Compound	Symmetry	Theory	Theoretical density [g/cm³]	Signed distance to the hull of all other phases (positive above) [meV per atom]
manganese tellurite	Pnma, No. 62	r2SCAN+U	5.83	38